We ran LAK on r²SCAN geometries on a Ga atom (bonded to 4 O; 2.78 Å from the defect) at interstitial H (charge -1; as a hydroxyl; nearest metals Ga at 2.2 Å, Ga at 2.3 Å, Ga at 2.6 Å, Zn at 2.7 Å and Ga at 2.8 Å) in amorphous InGaZnO4 (cooled at 270 K/ps) (remark: such values missed their lab check; a learned potential made the glass; metals trap two of the electrons, and in HSE06 such forms are almost never as stable as charge +1; includes a lasting rearrangement of the glass) and found that its ⁷¹Ga C_Q is 27.5 MHz.